Computed values

## fcc Co(1 1 0) surface, d<sub>slab</sub> = 8.6 Å
DFT-PBE results
electronic density of states near the Fermi level (within about 0.2 eV): 1.093 states/eV per atom
spin polarization P close to the Fermi level: -72.09 %
largest atomic spin magnetic moment: 1.859 Bohr magnetons

## rhombohedral ordered CsCl<sub>0.5</sub>Br<sub>0.5</sub>(10-10) surface (space group R-3m, #166), d<sub>slab</sub> = 8.9 Å
DFT-PBE results
mean nearest-neighbour distance: 3.372 Å
vertical distance between the film's topmost and bottommost nuclei: 8.723 Å
minimum interatomic distance: 3.183 Å

## alpha-MnTe(10-10) surface, d<sub>slab</sub> = 11.0 Å
DFT (LDA) results
remark: not the ground state
calculated electronic band gap: 0.00 eV
observed: bulk MnTe (NiAs type, P63/mmc): band gap 1.3 eV (bulk crystal)

## tetragonal Ti<sub>2</sub>CoAl<sub>3</sub>(1 1 0) surface (space group P4mm, #99), d<sub>slab</sub> = 4.1 Å
DFT-PBEsol results
work function φ: 4.11 eV

## TaMo, (010) film, about 14 Å thick ({110} on the underlying cubic axes), with W for the outermost Ta
DFT-PBEsol results
mean nearest-neighbour distance: 2.710 Å
z<sub>max</sub> − z<sub>min</sub> of the atomic positions: 11.34 Å
distance from a substituted site to the nearest host atom in the film: 2.714 Å

## trigonal Mo<sub>2</sub>S<sub>2</sub>SeTe (space group P3m1, #156)
DFT (LDA) results
calculated largest E<sub>g</sub> near the Fermi energy: 0.248 eV
calculated highest occupied to lowest unoccupied eigenvalue gap: 0.248 eV

## orthorhombic MgCuAg (space group Imma, #74)
DFT-PBE results
remark: doubtful: it includes the strain energy of another functional's geometry
MgCu<sub>2</sub>–MgAg<sub>2</sub> mixing energy (Fd-3m endmembers as reference): 28.51 meV atom⁻¹

## trigonal ordered Mg<sub>0.5</sub>Zn<sub>0.5</sub>O(11-20) surface (space group P3m1, #156), d<sub>slab</sub> = 9.9 Å
BLYP results
conduction band minimum below the vacuum level: 3.49 eV